Simulation summary

low-density a-InGaZnO4 model with ρ = 4.75 g·cm⁻³, O atom (bonded to 1 In, 1 Ga and 1 Zn; 2.74 Å from the defect) at interstitial H (charge -1; as H on metal; nearest metals Ga at 1.6 Å, In at 2.9 Å, Zn at 2.9 Å, In at 3.1 Å and Zn at 3.1 Å) by HSE06 on r²SCAN geometries (remark: such values missed their lab check; a learned potential made the glass; the structure isn't a minimum in HSE06; usually not the lowest form at this charge; includes a lasting rearrangement of the glass; the sign means little, as η is near 1) => nuclear quadrupole coupling constant C_Q of ¹⁷O -4.45 MHz